First-principles data

We ran SCAN on BaMg2Cu (R3m, #160) (constrained to the BaMg2Au lattice) and found that its density of states within about 0.2 eV of the Fermi level is 0.667 states/eV per atom and its mean Fermi velocity is 4.989 10⁵ m/s.
We ran optPBE-vdW on Bi2Sb2SSeTe4 (Cm, #8) (ε_[001] = -1%, uniaxial) and found that its volume is 32.7 Å³ per atom.
We ran r2SCAN meta-GGA on MnRh2Ga (Fm-3m, #225) (ε_[001] = +1.5%, uniaxial) (remark: without LO-TO splitting) and found that its highest zone-center phonon is 243 cm⁻¹.
When Sc6Bi2PS3 (C2/m) is calculated with r2SCAN meta-GGA, the mean distance from Bi to its 6 nearest neighbours is 2.908 Å.
We ran DFT (PBEsol) on HfNb3Ru2Zn2 (I4mm, #107) (remark: doubtful: the cell and its end members may not have kept one structure) and found that its energy of mixing from Hf2RuZn and Nb2RuZn in the P4/mmm structure is 38.01 meV/atom.
When B4AsP3 (Cm, #8) is calculated with HSE06 hybrid DFT, the volume is 12.1 Å³ per atom.
When Ag2HgGeS3Te (Cm) (-1.5% biaxial strain in the (001) plane) is calculated with r2SCAN meta-GGA (remark: without LO-TO splitting), the highest zone-center phonon is 373 cm⁻¹.
We ran M08-HX on BeCd3Se4 (P-43m, #215) and found that its calculated band gap is 4.32 eV.
We ran DFT-LDA on LiIrS2 (P-3m1) (remark: doubtful) and found that its static dielectric constant is 16.8.
When SrAlPdGe2 (I-4m2, #119) is calculated with BLYP, the density of states within about 0.2 eV of the Fermi level is 0.278 states/eV per atom.
We ran r²SCAN+D3(BJ)-ATM on KNaSb2O4 (C2) and found that its mean electronic relative permittivity is 3.537 and its long-wavelength refractive index (mean over directions) is 1.881.
When TiMoC (R-3m, #166) is calculated with SevenNet-0 (machine-learned potential) (remark: without LO-TO splitting), the highest zone-center phonon is 547 cm⁻¹.
We ran MACE-MPA-0 (machine-learned potential) on LaSc2N (R-3m, #166) and found that its bulk modulus is 62 GPa.
We ran DFT (PBEsol) on BaCN2 (R-3m, #166) (+1% biaxial strain parallel to (0001)) and found that its energy relative to the unstrained cell is 0.759 meV/atom and its mean in-plane stress, positive in tension is 0.721 GPa.
We ran TASK on Cs4GaBr5 (I4, #79) and found that its electron effective mass is 1.07 electron masses.
When MgZnS2 (I-42d, #122) (P = 1 GPa) is calculated with r2SCAN meta-GGA, the change in volume is -1.405 %.
We ran DFT (PBEsol) on ZrSi2 (Cmcm, #63) (P = 9 GPa) (remark: without LO-TO splitting) and found that its highest zone-center phonon is 477 cm⁻¹.
We ran HSE06+D3(BJ) on 1T-TiSe2 (ε_[11-20] = +3.6%, uniaxial) and found that its density of states within about 0.2 eV of the Fermi level is 0.081 states/eV per atom.
When PtRh3 (P4/mmm, #123) is calculated with DFT (PBEsol), the volume is 13.9 Å³ per atom.
We ran DFT (PBEsol) on Co2Al2SiGe (Imma, #74) and found that its density of states within about 0.4 eV of the Fermi level is 0.474 states/eV per atom, its spin polarisation near the Fermi level is 9.49 %, its shear modulus (Hill average) is 74.73 GPa, its Young's modulus (Hill average) is 188.7 GPa, its highest zone-centre vibration of the computed cell is 413.4 cm⁻¹ and its largest spin moment on one atom is 0.373 μB.
When Ca3MgCuAg (I4/mmm, #139) is calculated with HSE06 hybrid DFT, the density of states within about 0.4 eV of the Fermi level is 0.614 states/eV per atom, the shear modulus (Hill average) is 13.51 GPa, the Young's modulus (Hill average) is 35.23 GPa, the highest zone-centre vibration of the computed cell is 197.8 cm⁻¹, the energy of mixing from Ca3MgAg2 and Ca3MgCu2 in the P4/mmm structure is 4.958 meV/atom and the Poisson's ratio (Hill average) is 0.304.
When Zn2OCl2 (P-3m1, #164) is calculated with r²SCAN+D3(BJ), the hole mass (harmonic mean over directions) is 1.034 m_e.
When RuPtCuAl3 (Amm2, #38) is calculated with PET-MAD-S 1.6 (machine-learned potential), the volume is 13.9 Å³ per atom.
When Sr2CN2F2 (P-3m1) (-1% uniaxial strain along [1-100]) is calculated with DFT (PBEsol), the energy relative to the unstrained cell is 0.363 meV/atom and the uniaxial stress, positive in tension is -0.702 GPa.